Compound, Symmetry, Method, Result
cubic SrVO3, Pm-3m, "r2SCAN, with independent particles", "k (film, λ = 193 nm) 0.77; real part of the film's complex refractive index at 193 nm 1.78"
ZnSnSbP, Cc, "r2SCAN+rVV10 with the gap of HSE06, with independent particles", "k (film, λ = 193 nm) 2.48; real part of the film's complex refractive index at 193 nm 1.25"
Nb3Cr3N (niobium chromium nitride), Fd-3m, "r2SCAN, with independent particles", "k (film, λ = 193 nm) 2.52; real part of the film's complex refractive index at 193 nm 1.29"
intermetallic Sc3MgNi4, R-3m, "r2SCAN, with independent particles", "k (film, λ = 193 nm) 1.80; real part of the film's complex refractive index at 193 nm 1.03; thickness needed to block 193 nm light to OD 3 63 nm"
intermetallic UTi3Tc4, Pmmm, "r2SCAN, with independent particles", "k (film, λ = 193 nm) 2.94; real part of the film's complex refractive index at 193 nm 1.18"
Y3HfN4 (yttrium hafnium nitride), Cmmm, "r2SCAN, with independent particles", "k (film, λ = 193 nm) 1.13; real part of the film's complex refractive index at 193 nm 2.46; thickness needed to block 193 nm light to OD 3 92 nm"
MnPt8, I4/mmm, "r2SCAN, with independent particles", "k (film, λ = 193 nm) 1.37; real part of the film's complex refractive index at 193 nm 1.43; thickness needed to block 193 nm light to OD 3 80 nm"
intermetallic GdZnGa3, Pm-3m, "r2SCAN+rVV10, with independent particles", "k (film, λ = 193 nm) 2.32; real part of the film's complex refractive index at 193 nm 0.76"
Zr4GaGe7 (zirconium gallium germanide), I-4m2, "r2SCAN, with independent particles", "k (film, λ = 193 nm) 2.83; real part of the film's complex refractive index at 193 nm 1.46; thickness needed to block 193 nm light to OD 3 38 nm"
intermetallic Ba2Sn2Bi, P4/mbm, "r2SCAN+rVV10, with independent particles", "k (film, λ = 193 nm) 1.81; real part of the film's complex refractive index at 193 nm 0.98"
PtInGe (platinum indium germanide), Cmce, "r2SCAN, with independent particles", "k (film, λ = 193 nm) 2.26; real part of the film's complex refractive index at 193 nm 1.42"
Mg2V4O9 (magnesium vanadium oxide), P-1, "r2SCAN+U with the gap of HSE06, with independent particles", "k (film, λ = 193 nm) 0.99; real part of the film's complex refractive index at 193 nm 2.47"